Computed values

monoclinic Co₆CuTi₅ [C2/m, no. 12], neutral vacant Co site (Va_Co) (14-fold site), 24-atom cell
functional: r²SCAN
DOS near EF (about ±0.4 eV): 0.749 states/eV per atom

1T-PtTe₂, Sb incorporated on the Te sublattice (Sb_Te), 1 in 18
functional: rSCAN
DOS near EF (about ±0.4 eV): 0.342 states/eV per atom

cubic In₂NY₆ [Fm-3m, no. 225], Tl incorporated on the In sublattice (Tl_In), 1 in 8
functional: rMS-RPBEl
remark: doubtful
DOS near EF (about ±0.4 eV): 0.740 states/eV per atom

monoclinic Ca₂PPd₂Pt₆ [Cm, no. 8], Au incorporated on the Pt sublattice (Au_Pt) (8-fold site), 1 in 18
functional: HSE12s
DOS near EF (about ±0.4 eV): 0.352 states/eV per atom